First-principles data

Task: estimate the HSE06 on r²SCAN geometries result for heavily mercury-doped GaN (P63mc, 6.25% of the gallium replaced, 2.7×10²¹ dopant atoms/cm³) (periodic dopants in charge state q = 0, undoped lattice parameters from r2SCAN, w/o SOC) (remark: not checked against measurements; the valence band edge is ill-defined).
Answer: dopant-induced shift ΔE of the lowest-lying sublevel of the minority-spin valence-band edge -0.169 eV, host VBM character of the lowest VBM-derived minority-spin level 68 %, ΔE on doping, 2nd-lowest split VBM level (minority spin) 1.385 eV and minority-spin spectral weight carried by the second-lowest level arising from the splitting of the valence band maximum (VBM) 22 %

Task: estimate the r²SCAN result for Nb-substituted R3m InGaZnO4 (Ga-site fraction 4%, dopant density 4.9×10²⁰ cm⁻³) (periodically doped crystal, Ga and Zn segregated by layer, neutral dopants in a C_s configuration, cell held at the pristine r2SCAN size and shape, no spin-orbit interaction) (remark: not checked against measurements).
Answer: shift of the lowest VBM sublevel (doped − undoped) -0.421 eV, spectral weight of the lowest VBM-derived level 8 %, energy shift upon doping of the second-lowest component of the split valence band maximum -0.004 eV and spectral weight (SW) of the second lowest of the levels split from the top of the valence band 89 %

Task: estimate the r²SCAN result for bismuth-doped 4H-SiC (P6_3mc) with [Bi_C] = 7.6×10²⁰ cm⁻³ (1.56% of that sublattice) (charge-neutral periodic doping, hexagonal site bonded to 4 silicon atoms, cell fixed to the undoped r2SCAN lattice, dopant site symmetry 3m, no spin-orbit interaction) (remark: not checked against measurements; another form is close in energy, and other methods may prefer it; the valence band edge is ill-defined).
Answer: shift of the lowest VBM sublevel (doped − undoped) -0.171 eV, spectral weight of the lowest VBM-derived level 67 %, energy shift upon doping of the second-lowest component of the split valence band maximum 0.531 eV and spectral weight (SW) of the second lowest of the levels split from the top of the valence band 28 %

Task: estimate the TASK on r²SCAN geometries result for thallium-doped 4H-SiC (P6_3mc) with [Tl_C] = 7.6×10²⁰ cm⁻³ (1.56% of that sublattice) (charge-neutral periodic doping, hexagonal site bonded to 4 silicon atoms, cell fixed to the undoped r2SCAN lattice, dopant site symmetry 3m, no spin-orbit interaction) (remark: not checked against measurements; another form is close in energy, and other methods may prefer it).
Answer: dopant-induced shift ΔE of the lowest-lying sublevel of the majority-spin valence-band edge -0.122 eV, spectral weight carried by the lowest level split from the top of the valence band, for majority spin 86 %, energy shift on doping of the second-lowest component of the split valence band maximum in the majority-spin channel 1.668 eV and VBM spectral weight in the second lowest of its split levels (majority spin) 9 %

Q: What does TASK on r²SCAN geometries give for Fd-3m diamond containing 5.5×10²¹ cm⁻³ of substitutional In (3.12% of all C sites) (periodic dopants in charge state q = 0, undoped lattice parameters from r2SCAN, w/o SOC) (remark: not checked against measurements; its carriers are neither clearly free nor bound; the valence band edge is ill-defined)?
A: The shift of the lowest VBM sublevel (doped − undoped) is -1.359 eV, the spectral weight of the lowest VBM-derived level is 45 %, the energy shift upon doping of the second-lowest component of the split valence band maximum is 1.484 eV and the spectral weight (SW) of the second lowest of the levels split from the top of the valence band is 44 %.

Task: estimate the HSE06 on r²SCAN geometries result for crystalline silicon (Fd-3m) with 7.7×10²⁰ cm⁻³ of cadmium impurities occupying 1.56% of the lattice sites (periodic dopants in charge state q = 0, undoped lattice parameters from r2SCAN, w/o SOC) (remark: not checked against measurements; its carriers are neither clearly free nor bound; the valence band edge is ill-defined).
Answer: dopant-induced shift ΔE of the lowest-lying sublevel of the minority-spin valence-band edge -0.350 eV, host VBM character of the lowest VBM-derived minority-spin level 53 %, ΔE on doping, 2nd-lowest split VBM level (minority spin) 0.740 eV and minority-spin spectral weight carried by the second-lowest level arising from the splitting of the valence band maximum (VBM) 44 %

Task: estimate the r²SCAN on r²SCAN+rVV10 geometries result for 2H-MoTe2:Sn (P63/mmc, [Sn] = 5.4×10²⁰ cm⁻³, 4.17% of Mo sites) (periodically doped bulk layered solid, neutral dopants, cell held at the pristine r2SCAN+rVV10 size and shape, no spin-orbit interaction) (remark: not checked against measurements).
Answer: dopant-induced shift ΔE of the lowest-lying sublevel of the minority-spin valence-band edge -0.176 eV, host VBM character of the lowest VBM-derived minority-spin level 13 %, ΔE on doping, 2nd-lowest split VBM level (minority spin) -0.090 eV and minority-spin spectral weight carried by the second-lowest level arising from the splitting of the valence band maximum (VBM) 72 %

Q: What does LAK on r²SCAN geometries give for InGaZnO4 (R3m) with I on 1.56% of the O sites (7.7×10²⁰ cm⁻³) (crystal with Ga and Zn in separate layers, periodic array of neutral dopants, site beside 1 Ga and 3 Zn, at the undoped r2SCAN lattice, no spin-orbit coupling) (remark: not checked against measurements)?
A: The shift of the lowest VBM sublevel (doped − undoped) is -0.212 eV, the spectral weight of the lowest VBM-derived level is 21 %, the energy shift upon doping of the second-lowest component of the split valence band maximum is -0.011 eV and the spectral weight (SW) of the second lowest of the levels split from the top of the valence band is 63 %.